With HSE06 on r2SCAN geometries, we obtain for an In atom (bonded to 5 O; 3.64 Å from the defect) at interstitial H (charge +1; as a hydroxyl; nearest metals Ga at 2.3 Å, Zn at 2.6 Å, Zn at 2.9 Å, Zn at 3.6 Å and Zn at 3.6 Å) in reduced-density amorphous InGaZnO<sub>4</sub> (ρ = 5.53 g cm⁻³) (remark: such values missed their lab check, which had only other elements; a learned potential made the glass; includes a lasting rearrangement of the glass) a quadrupole coupling C_Q of ¹¹⁵In of 184 MHz.